Computed values

Formula, System, Method, Remark, "E_c,int from the path's maximum slope, forward direction [MV/cm]", "E_c (intrinsic, max. path slope, backward) [MV/cm]"
polar orthorhombic (Pca21) HfO2 with Y on 12.5% of the cation sites and Mo on 6.25% of the cation sites, "stress-free, one quasi-random Hf26Y4Mo2O64 cell, uniform polarization reversal through the tetragonal structure", PBEsol, the same calculation in r2SCAN+rVV10 missed its lab check; probably an upper bound; real films switch at far lower fields, 12.5, 9.5